Calculated properties

fluorinated m-ZrO2(-111) with 18.0 F/nm², reaction Zr(HCOO)2* + 2 F* → Zr vacancy + ZrF2(HCOO)2(g) at a top Zr atom (originally bonded to 6 F; already out on the surface, 6.4 Å from its lattice site), for a reconstructed variant of the surface, lateral cell area 1.33 nm² by ωB97M-V//r2SCAN+rVV10 (remark: not checked against measurements; includes a rearrangement of the surface; the surface has many rebuilt forms, and lower ones may exist; the surface is metastable, as it has a lower form) => E_des of the etch product 3.80 eV